Calculated properties

monoclinic MnPS₃(001)/rhombohedral CaCO₃(0001) / r2SCAN+rVV10 / work of separation W_sep 0.356 J/m^2 / d_min (film–substrate) 2.99 Å / potential step due to the interface dipole 0.109 eV
rhombohedral LiNbO₃(112̄0)/monoclinic ZrO₂(110) / r2SCAN+rVV10 / work of separation W_sep 2.06 J/m^2 / d_min (film–substrate) 2.00 Å / potential step due to the interface dipole 1.29 eV
tetragonal Sn(100)/hexagonal SrAg₅(0001) / r2SCAN+rVV10 / work of separation W_sep 1.65 J/m^2 / d_min (film–substrate) 2.95 Å / contact potential difference Φ(film) − Φ(substrate) 0.574 eV
Mo(110) on a fluorite-structured SrF₂(111) substrate / r2SCAN+rVV10 (remark: this method failed a lab check: a work of adhesion's change between two substrates) / work of separation W_sep 0.590 J/m^2 / adhesion work (no more than twice the surface energy of the metal) 0.590 J/m^2 / contact angle 146 degrees
Fm-3m Au(110) on I-42d MgGeAs2(110) / r2SCAN+rVV10 (remark: this method failed a lab check: work of separation) / work of separation W_sep 1.48 J/m^2
γ-Sr₂GeSe₄(100)/half-Heusler DyNiSb(110) / r2SCAN+rVV10 / work of separation W_sep 1.39 J/m^2 / d_min (film–substrate) 2.42 Å / potential step due to the interface dipole -0.415 eV
trigonal V₆C₅(0001)/hcp Os(101̄1) / r2SCAN+rVV10 / work of separation W_sep 6.30 J/m^2 / d_min (film–substrate) 1.96 Å / contact potential difference Φ(film) − Φ(substrate) 0.0584 eV
orthorhombic RuB₂(100)/hexagonal Tb(0001) / r2SCAN+rVV10 / work of separation W_sep 4.02 J/m^2 / d_min (film–substrate) 2.56 Å / contact potential difference Φ(film) − Φ(substrate) 1.77 eV
orthorhombic Ca₂Ge(011)/cubic AlSb(110) / r2SCAN+rVV10 / work of separation W_sep 1.49 J/m^2 / d_min (film–substrate) 2.55 Å / potential step due to the interface dipole -2.16 eV
cubic LuRh₂(100)/tetragonal TiAl₃(112) / r2SCAN+rVV10 / work of separation W_sep 3.86 J/m^2 / d_min (film–substrate) 2.38 Å / contact potential difference Φ(film) − Φ(substrate) 0.212 eV
P6/mmm Li3N(10-10) on R-3c Cr2O3(10-11) / r2SCAN+rVV10 / work of separation W_sep 2.24 J/m^2 / d_min (film–substrate) 1.76 Å / potential step due to the interface dipole -2.87 eV
rock-salt KF(100)/cubic RbCl(100) / r2SCAN+rVV10 / work of separation W_sep 0.224 J/m^2 / d_min (film–substrate) 2.96 Å / potential step due to the interface dipole -0.151 eV
cubic Pd₃Sn(100)/orthorhombic PdP₂O₆(210) / r2SCAN+rVV10 (remark: this method failed a lab check: work of separation) / work of separation W_sep 1.46 J/m^2
cubic ZnSe(110)/orthorhombic Sc₂Se₃(001) / r2SCAN+rVV10 / work of separation W_sep 1.00 J/m^2 / d_min (film–substrate) 2.43 Å / potential step due to the interface dipole 0.329 eV
Ga(010) on an orthorhombic perovskite-structured LaScO₃(001) substrate / r2SCAN+rVV10 (remark: this method failed a lab check: a work of adhesion's change between two substrates) / work of separation W_sep 1.07 J/m^2 / adhesion work (no more than twice the surface energy of the metal) 1.07 J/m^2 / contact angle 101 degrees
tetragonal SnO₂(100)/orthorhombic Ag₂SO₄(111), coincidence cell 2 / r2SCAN+rVV10 / work of separation W_sep 0.930 J/m^2 / d_min (film–substrate) 2.04 Å / potential step due to the interface dipole 1.37 eV